First-principles data

In5GaAsP2Sb3 in Pm; HSE03 (remark: doubtful: the step to a band edge, which was taken from another method's bands, may not hold here); calculated VBM–CBM gap 0.00 eV
Fe5Pt3 in Cmmm, using the Fe5Co3 cell parameters; DFT-PBE; calculated VBM–CBM gap 0.00 eV